formula; symmetry; system; method; remark; result
cleavage of CH3OH* into CH2OH* and H* on Al/Cu-terminated η2-CuAl(001) (setting with b shortest and a longest); -; -; harmonic transition-state theory on optB88-vdW//rev-vdW-DF2; the same calculation in rev-vdW-DF2 missed its lab check on barriers; "log10(k_1/s⁻¹), forward step, T = 200 °C -2.9; log10(k_1/s⁻¹), forward step, T = 300 °C -0.3; log10(k_1/s⁻¹), forward step, T = 400 °C 1.5; log10(k_rev/s⁻¹) at 300 °C, per site at unit coverages -1.8; log10 of the reaction probability per gas-surface collision at 300 °C -7.9"
orthorhombic ZrSi2; Cmcm; vacancy-mediated migration of Mo, substitutional on the Zr site, bound to V_Zr, lattice parameters c < a < b; optB86b-vdW on r²SCAN geometries; "not checked against measurements; an upper bound; activation energies built on it missed their lab check"; "migration barrier E_m (∥ [100]) 4.66 eV; upper estimate of the hopping barrier for two-dimensional migration within the (010) plane 4.87 eV; upper limit on the migration energy for diffusion in all three dimensions 5.86 eV; highest saddle-point energy for solute jumps, relative to the most stable solute–vacancy pair 4.24 eV"
SiHCl2–Cl bond-breaking step SiHCl3* → SiHCl2* + Cl* on Si-terminated NbSi2(10-12) with 3.9 CH3O nm⁻² preadsorbed; -; simulation cell of 1.53 nm² in the surface plane; rev-vdW-DF2; "this method missed its lab check on clean surfaces' barriers; the path may rise further; only an estimate, as no saddle converged"; transition-state energy relative to the gas-phase reactant -0.12 eV
shorted capacitor of polar (Pca21) Hf0.5Zr0.5O2 (001) on Ti-ended TiN(111) and under RuAl(110); -; 8 cation planes thick, ordered alloy, rock-salt TiN and CsCl-type RuAl strained to fit the film, abrupt single-domain model, polarization counted from cubic fluorite, polarized away from the top interface, planes counted from the interface that the polarization points away from; r²SCAN+rVV10; "not checked against measurements; the film became distorted at an interface"; "average cation Bader charge in cation layer 1 2.47 e; average cation Bader charge in cation layer 2 2.67 e; average cation Bader charge in cation layer 3 2.67 e; average cation Bader charge in cation layer 4 2.67 e; average cation Bader charge in cation layer 5 2.67 e; average cation Bader charge in cation layer 6 2.64 e"
silanol-terminated SiO2 (α-cristobalite, (101) face) with 4.9 single ≡Si–OH sites per nm²; -; "Cl atom (in ClHO2V; bonded to V) of the adsorbed product of the step O-VOCl2* + H2O → O-VOCl(OH)* + HCl (earlier: VOCl3 binds at O-H and loses Cl as HCl), areal coverage of 0.61 per square nanometer"; r²SCAN ΔSCF on r²SCAN+rVV10 geometries; "its lab check passed, but had no case like this; the product may have lower forms"; Cl 2p3/2 core ionization energy (relative to the vacuum level of the surface with no adsorbate, calibrated using one experimental peak) 205.10 eV
H2O adsorbed on the mixed aluminum/rhodium-terminated (110) face of RhAl already covered with 3.0 AlCl species per square nanometer; -; simulation cell of 1.01 nm² in the surface plane; optB88-vdW//rev-vdW-DF2; "the same calculation in rev-vdW-DF2 missed its lab check on clean surfaces; the search may have missed a lower arrangement of the layer"; "ΔE_ads (negative for stable adsorption) -0.74 eV; adsorption energy penalty vs. the clean surface (positive = weaker binding) -0.19 eV"
an intermediate of the gas-phase oxidative addition TaHCp2 + N2H4 → TaH(NH2)2Cp2; -; triplet, with both the old and the new bonds; PW6B95-D3(BJ)//ωB97X-D3(BJ); "not checked against measurements; strong spin-orbit coupling is left out"; 298 K enthalpy referenced to the isolated reactants 71.7 kJ mol⁻¹
polar orthorhombic HfO2 (space group 29) with cation-site In at 6.25% and compensating O vacancies on 1.56% of the O sublattice; -; (111) film, -2% biaxial strain, one Hf30In2O63 SQS, lowest-barrier unconstrained switching path found, 32 f.u.; r²SCAN+rVV10; not checked against measurements; activation barrier for ferroelectric switching 33.2 meV per formula unit
HfZrO4; Pc; Sc_Hf–Y_Zr center, polar orthorhombic phase, Hf and Zr in alternate (001) planes, charge -1, spin 1/2, about C1 symmetry, nucleus: O with 2 Hf at 2.04 to 2.24 Å and 1 Zr at 2.18 Å, 2.45 Å from the atom with the most spin; r²SCAN on HSE06 geometries; this charge is never the stable one; "oxygen-17 quadrupole coupling constant (QCC) -2.77 MHz; spin density integrated over the atom's Voronoi cell 0.183 electrons"
amorphous In-Zn oxide (In:Zn = 2:1); -; "In atom (bonded to 5 O; to 6 O without the defect; 1.80 Å from the defect) at an O vacancy with one H 3.7 Å away (charge -1; as H on metal; the missing O was bonded to 1 In and 2 Zn; the metals nearest to the vacant site are Zn at 1.7 Å, In at 1.8 Å, Zn at 1.8 Å, Zn at 3.0 Å and In at 3.4 Å)"; r²SCAN; "not checked against measurements; a learned potential made the glass; it may ionize in a larger cell; metals trap two of the electrons, and in HSE06 such forms are almost never as stable as charge +1; without the cell's charged background, about 0.2 eV higher per unit of positive charge; with the core hole its sign may differ"; "In 1s XPS binding energy shift (initial-state approximation) referenced to the mean of all In sites in the defect-free film 0.42 eV; initial-state indium 1s core-electron binding energy minus that of the same atom without the defect 0.27 eV"
ordinary near-interfacial Si-Si bond in atomistic model 3 of SiO2 on a Si(001) substrate; -; 1.6 Å into the Si from interface 1, total charge 0, reaction: Si-Si + HCl → Si-Cl + H-Si; r²SCAN+rVV10; "one path at one site in one model; more than one step, with one saddle converged; not checked against measurements"; "forward barrier height 1.38 eV; reverse reaction barrier 0.90 eV"
uncoated rutile-phase SnO2(110); -; ordered monolayer of the carboxylic acid C19H38O2 (R-COOH → RCOO* + H*, R = octadecyl, H* on a surface anion); rev-vdW-DF2; "not checked against measurements; sensitive to the slab's thickness; a small difference, which magnifies errors; at one density or more, not every molecule is bonded to the surface; at one density or more, protons moved, so the layer isn't quite the equation's product"; incremental reaction energy per added molecule (3.11 → 4.66 nm⁻², negative if exothermic) -2.3 eV
pre-reactive complex in the gas-phase insertion reaction of TiBr4 with SiHCl to give Ti(SiHBrCl)Br3; -; in the singlet electronic state; PW6B95-D3(BJ)//ωB97X-D3(BJ); not checked against measurements; 298 K enthalpy referenced to the isolated reactants -73.8 kJ mol⁻¹
Bi_5 on Ru(0001) with 1 ML of H in fcc hollows; -; lowest-energy isomer identified, without surface reaction; PBEsol; "the same calculation in r2SCAN+rVV10 missed its lab check; a larger cell may hold a lower, longer shape"; "binding energy per atom relative to free atoms (positive = bound) 3.07 eV; energy cost of dividing into two surface-bound clusters with 3 and 2 atoms -1.24 eV"
bare Cu(111) surface; -; "surface Cu atom (bonded to 9 Cu, and to Si of the adsorbate; 0.1 Å above the adsorbate-free surface's top heavy atom) beside the adsorbed product of the step SiH2* → SiH* + H* (earlier: SiH4 dissociates at its bond to H, then the fragment gives H to the face), areal coverage of 1.14 per square nanometer"; r²SCAN ΔSCF on r²SCAN+rVV10 geometries; "its lab check passed, but had no case like this; the product may have lower forms"; "Cu 2p3/2 binding energy (referenced to the Fermi level, calibrated to one measured line) 932.69 eV; copper 2p3/2 core-electron binding energy shift (ΔCEBE) from the same level in the substrate -0.11 eV; initial-state Cu 2p3/2 chemical shift referenced to the substrate signal -0.10 eV; ΔBE_final(Cu 2p3/2) vs. substrate peak -0.01 eV"
trigonal Nb2N; P-31m; vacancy-mediated migration of Zr, on the Nb sublattice, in a pair with one Nb vacancy; r²SCAN; -; "net atomic charge of Zr from Bader analysis, lowest-energy state 1.46 e; m_Zr, lowest-energy state 0 μ_B; defect relaxation volume in the ground state -0.8 Å³; minimum Zr-N distance in the ground state 2.16 angstrom"
an N dangling bond (backed by three Ga) near the interface of Al2O3 on Al0.25Ga0.75N(0001); -; 1.0 Å into the Al0.25Ga0.75N from interface 2, the N face, (000-1), of Al0.25Ga0.75N against Al2O3, total charge 0, reaction: N-H → bare N + H on a nearby anion; r²SCAN + transition-state theory with a kT/h prefactor; "one path at one site in one model; not checked against measurements"; "base-10 logarithm of the zero-point-corrected forward rate in s⁻¹ at 125 °C -7.3; base-10 logarithm of the zero-point-corrected forward rate in s⁻¹ at 400 °C 1.2"
Al2O3(0001) (α phase, clean surface); -; Se atom (bonded to 2 H, and to Al of the surface) of intact adsorbed H2Se, areal coverage of 0.73 per square nanometer; r²SCAN ΔSCF on r²SCAN+rVV10 geometries; "its lab check passed, but had no case like this; its calibration, in a metal, may not carry over; at best metastable, as a reacted form is lower"; Se 3d5/2 core ionization energy (relative to the vacuum level of the surface with no adsorbate, calibrated using one experimental peak) 62.06 eV
YCoGe2; Cmcm; -; PBEsol + Boltzmann transport; the same calculation in r2SCAN missed its lab check; "phonon-limited electrical resistivity along a at 373 K 23.1 uOhm cm; ρ_b(373 K), phonon-limited 77.3 uOhm cm; ρ_ph along the c axis at 373 K 18.3 uOhm cm; phonon-limited electrical resistivity at 373 K, averaged over directions 27.1 uOhm cm"
amorphous Ta3N5 network; -; reaction Ta-N + NH3 → Ta-NH2 + H-N of one molecule with one Ta-N bond, for one 2.04 Å bond chosen as representative, with 6 N around the Ta under attack and 4 Ta around the leaving N, at 99°, 112° and 127° to the bond; transition-state theory on r²SCAN+rVV10; "not checked against measurements; a learned potential made the glass; other bonds change too; includes the molecule's move from another atom, where it may react more easily; the attacked bond doesn't fully break; no tunnelling or back reaction"; "log10 prefactor (s⁻¹, incl. ZPE term, 25 °C) 15.6; log10 prefactor (s⁻¹, incl. ZPE term, 400 °C) 14.2; log10 prefactor (s⁻¹, incl. ZPE term, 900 °C) 13.9"
(-111)-oriented HfF4 surface; -; ligand transfer F* + AlCl(CH3)2 → Cl* + AlF(CH3)2, which hands Cl to a top Hf atom (originally bonded to 6 F), lateral cell area of 1.78 nm²; transition-state theory on HSE06-D3(BJ)//r²SCAN+rVV10; "r2SCAN+rVV10 missed its lab check on barriers; a higher saddle may lie on the way; a lower path may exist; the products lie above the transition state"; "base-10 logarithm of the forward rate constant in s⁻¹ at 150 °C, with the adsorbed state as the initial state 9.8; base-10 logarithm of the forward rate constant in s⁻¹ at 250 °C, with the adsorbed state as the initial state 10.3; base-10 logarithm of the forward rate constant in s⁻¹ at 350 °C, with the adsorbed state as the initial state 10.6"
InAlP2 (P-4m2) with Te on 1.56% of the P sites (3.4×10²⁰ cm⁻³); -; ordered alloy, periodic array of neutral dopants, at the undoped r2SCAN lattice, no spin-orbit coupling; LAK on r²SCAN geometries; "not checked against measurements; the sampled k-points may miss some valleys"; Fermi energy above the conduction band edge for jellium doping of the pure host to the same electron density 0.171 eV
nitrogen substituting for oxygen near the interface of amorphous HfO2 on amorphous SiO2; -; site in the amorphous HfO2 film, 0.7 Å off interface 1, bonds to 1 hafnium and 1 silicon; HISS; "one site in one model; one charge is only metastable; the glass itself may hold the carrier; not converged with the cell's size; the same calculation in HSE06 missed its lab check"; Fermi level above the amorphous HfO2 VBM at which charge states +3 and +2 have equal formation energy -0.18 eV
Ge-Si bond breaking by H2O, with assistance from NH3, in the water-solvated GeH2(OH)-SiH3 cluster model of SiGe; -; reactants plus 3 explicit H2O, etchant conc. 1 M, direct non-adduct route; r²SCAN-D4/SMD//B3LYP-D4; this method missed its lab check; "relative Gibbs energy of the pre-reactive complex (25 °C, separated reactants as zero) 17.7 kJ mol⁻¹; G_rel(TS1) for Ge-O formation, Ge-Si scission and H transfer (T = 25 °C, separated reactants = 0) 123.0 kJ mol⁻¹; G(intermediate) − G(separated reactants) at 25 °C (bond broken, new group on the center) 102.5 kJ mol⁻¹; Gibbs energy ΔG of transition state 2 (transfer of hydrogen) relative to the infinitely separated reactants at 25 °C 101.8 kJ mol⁻¹; Gibbs free energy change from the separated reactants to the product complex at 25 °C -1.8 kJ mol⁻¹"
Si(100)-(2×1):H with one H bonded to each Si of every dimer; -; "band of the C-C stretch of CH bonded to two C and Ru (mixed with the bend of CH bonded to two C and Ru; C-C stretch of CH2 bonded to two C; the highest in wavenumber of 3 such; one mode per cell) at the reacting site after the step Si-H* + Ru(EtCp)(dmpd) → Si-Ru(EtCp)* + Hdmpd (dmpd = 2,4-dimethylpentadienyl), lateral cell size 1.2 nm²"; rev-vdW-DF2; the product may have lower forms; average length of the stretching bonds 1.434 angstrom
TiO2-terminated tetragonal SrTiO3(001), initially bare, with 5.0 O per nm² each replaced by 2 Cl; -; removal of one surface atom as TiCl4(g), lateral cell area of 1.21 nm²; RPBE//r²SCAN+rVV10; "not checked against measurements; a rebuilt layer, which a real surface needn't reach; an upper bound"; minimum removal energy over the sites sampled, any ligands coming from the surface 0.21 eV
low-density amorphous structure of InGaZnO4 at 5.24 grams per cubic centimetre; -; "O atom (bonded to 1 In, 1 Ga and 1 Zn; 2.25 Å from the defect) at interstitial H (charge +1; as a hydroxyl; nearest metals Ga at 2.4 Å, In at 2.6 Å, Zn at 2.7 Å, Ga at 2.9 Å and Zn at 3.4 Å)"; r²SCAN; "not checked against measurements; a learned potential made the glass; without the cell's charged background, about 0.2 eV higher per unit of positive charge; with the core hole its sign may differ"; "O 1s XPS binding energy shift (initial-state approximation) referenced to the mean of all O sites in the defect-free film 0.24 eV; initial-state oxygen 1s core-electron binding energy minus that of the same atom without the defect 0.41 eV"
ferroelectric Pca2_1 ZrO2(001) film sandwiched between Mo(110) electrodes under short-circuit conditions; -; 8 cation planes thick, bcc Mo strained to fit the film, abrupt single-domain model, polarization counted from cubic fluorite, with 1/2 H added for each outermost cation at its top interface, polarized toward the top interface, planes counted from the interface that the polarization points away from; r²SCAN+rVV10; not checked against measurements; "out-of-plane polar cation–anion displacement in cation layer 2 0.27 angstrom; out-of-plane polar cation–anion displacement in cation layer 3 0.28 angstrom; out-of-plane polar cation–anion displacement in cation layer 4 0.28 angstrom; out-of-plane polar cation–anion displacement in cation layer 5 0.29 angstrom; out-of-plane polar cation–anion displacement in cation layer 6 0.29 angstrom; out-of-plane polar cation–anion displacement in cation layer 7 0.29 angstrom"
hydroxylated monoclinic HfO2(-111), with 2.3 terminal OH, 2.3 bridging OH and 2.3 H2O per nm²; -; reaction O-H* + ZnEt2 → O-ZnEt* + C2H6 (first ligand exchange), 1.31 nm² cell; transition-state theory on r²SCAN+rVV10; "this method missed its lab check on barriers; other bonds change too"; "base-10 logarithm of the rate constant (s⁻¹) at 100 °C, with the adsorbed state as the initial state 7.0; base-10 logarithm of the rate constant (s⁻¹) at 200 °C, with the adsorbed state as the initial state 8.4; base-10 logarithm of the rate constant (s⁻¹) at 300 °C, with the adsorbed state as the initial state 9.4; base-10 logarithm of the rate constant (s⁻¹) at 400 °C, with the adsorbed state as the initial state 10.0"
FeF3(01-12) at its fivefold site; -; reaction Fe* + 3 F* + Al(CH3)3(g) → Fe vacancy + FeF2(CH3)(g) + AlF(CH3)2(g) at a top Fe atom (originally bonded to 5 F), 1.33 nm² cell; ωB97M-V//r²SCAN+rVV10; r2SCAN+rVV10 missed its lab check on which materials etch; total reaction energy per atom removed 3.90 eV
SiH3-H Si-H oxidation by H2O2 with HCl, aqueous; -; 3 extra waters included explicitly, relative to the preassociated etchant at 1 M, single-step oxidation path; ωB97M-V/SMD//B3LYP-D4; this method missed its lab check; "electronic energy ΔE of the prereaction complex referenced to the free reactants -10.1 kJ mol⁻¹; electronic energy of the transition state relative to the separated reactants (Si-O forms, H-O forms, Si-H breaks, O-O breaks and H transfer) 105.4 kJ/mol; E_elec(PC) rel. to isolated reactants -461.7 kJ mol⁻¹"
two-atom system of uncharged Lu and Hg in free space; -; lowest-energy state found, with respect to the isolated atoms; scalar-relativistic MP2; not checked against measurements; "interatomic potential at 2.6 Å 0.016 eV; interatomic potential at 2.8 Å -0.158 eV"